Computed values

Formula; Symmetry; System; Functional; Work function [eV]
V4MoPt5; P4/mmm; (110) surface, 7.6 Å film; r²SCAN+SOC; 4.82
IrAgGe2; Pmn2_1, No. 31; (100) slab, 5.5 Å thick; DFT (PBEsol); 4.36
CaAuZn3; Cmcm; (110) surface, 5.1 Å film; DFT (PBEsol); 3.74
TiCu3Al2; P6_3/mmc, No. 194; (10-10) slab, 3.5 Å thick; r²SCAN+rVV10; 4.35